DFT results

Li16N8Nb2O [R-3], ε_biax = -1.5% in the (11-20) plane / PET-OMat-S (machine-learned potential) / strain energy 2.385 meV per atom / mean in-plane stress σ_∥ (positive = tensile) -2.701 GPa
α-cesium chloride, ε_biax = +1.5% in the (111) plane / PBEsol / a-axis lattice constant 4.098 Å / mass density 4.065 g/cm³ / avg. NN distance r_NN 3.488 Å / minimum first-shell distance around Cs 3.488 Å / longest Cs–X distance (X = first-shell neighbor) 3.569 Å / strain perpendicular to the (111) plane -1.082 %; vs experimental value: unstrained CsCl (CsCl structure, Pm-3m): density 3.988 g/cm³ (298 K, X-ray density, X-ray diffraction); unstrained CsCl (CsCl type, Pm-3m): a = 4.11 Å (298 K)
titanium nitride / PW91+SOC / DOS at E_F 0.433 states/eV per atom / avg. Fermi velocity v_F 6.999 10⁵ m/s
rock-salt AlAs [Fm-3m] / PET-MAD-S 1.6 (machine-learned potential) / Voigt–Reuss–Hill shear modulus 50.37 GPa / VRH Young's modulus 126.7 GPa / ΔE (vs. P63/mmc phase) 28.82 meV per atom; vs experimental value: AlAs (F-43m): shear modulus 44 GPa, Young's modulus 116 GPa